First-principles data

In the lab, unstrained Sc5Ge3 (Mn5Si3 type, P63/mcm) shows a = 7.939, c = 5.883 Å (x-ray diffraction). We ran DFT (r2SCAN) on the scandium germanide Sc5Ge3 in P63/mcm (+0.8% uniaxial strain along [1-100]) and found that its a is 7.980 Å, its lattice constant c is 5.894 Å, its mass per unit volume is 4.545 g/cm3, its average nearest-neighbor distance is 2.758 Å, its shortest Ge–X distance (X in the first shell) is 2.723 Å and its longest Ge bond length in the first coordination shell is 3.411 Å.

When CdHg4Se5 in I-4 is calculated with vdW-DF2, the VRH shear modulus G is 10.23 GPa, the Hill Young's modulus EH is 27.89 GPa, the elastic stiffness coefficient c11 is 44.78 GPa, the elastic stiffness coefficient c12 is 26.62 GPa, the elastic stiffness coefficient c13 is 30.41 GPa and the elastic stiffness coefficient c33 is 41.11 GPa.